HSE run on CrMo2S4 (C2/c, monoclinic) finished: hole effective mass along the heaviest direction = 6.2 m₀, m_dh* = 5.7 m₀, effective valence band density of states (300 K) = 3.4e+20 per cm³
HSE06 with spin–orbit coupling run on Cu3AsSe2S2 (C2) finished: hole effective mass along the heaviest direction = 1.0 m₀, m_dh* = 0.67 m₀, effective valence band density of states (300 K) = 1.4e+19 per cm³
HSE run on YIrO4 (P21/c, monoclinic) finished: hole effective mass along the heaviest direction = 7.0 m₀, m_dh* = 6.7 m₀, effective valence band density of states (300 K) = 4.4e+20 per cm³
HSE06 with spin–orbit coupling run on AgCuHgGeSe4 (I-4, tetragonal) finished: hole effective mass along the heaviest direction = 0.70 m₀, m_dh* = 0.84 m₀, effective valence band density of states (300 K) = 1.9e+19 per cm³